First-principles data

BeZn3SeTe3 (Cm), (010) surface, 6.2 Å film by GGA-PBEsol => electron affinity 3.68 eV
TlCuHfS₃(110) surface (Cmcm), 3.5-Å-thick slab by GGA-PBEsol => electron affinity 4.34 eV
KAuSe(010) surface (Cmcm), 4.1-Å-thick slab by HSE => electron affinity 1.61 eV
BaCuBSe₃(100) surface (C2/m), 10.3-Å-thick slab by GGA-PBEsol (remark: doubtful: the cells may differ in a second way, such as a distortion that only some of them made, so their differences needn't come from the stated change) => electron affinity 2.87 eV
Ag2HgGeSeTe3 (Cm), (010) surface, 13.3 Å film by r²SCAN => electron affinity 4.78 eV
ZrSnO₄(001) surface (C2/c), 7.6-Å-thick slab by r2SCAN+rVV10 => electron affinity 3.68 eV
CdZn₂S₃(112̄0) surface (R3m), 5.8-Å-thick slab by vdW-DF2 => electron affinity 4.38 eV
PtTeSe₄, two-dimensional structure by HSE => electron affinity 4.32 eV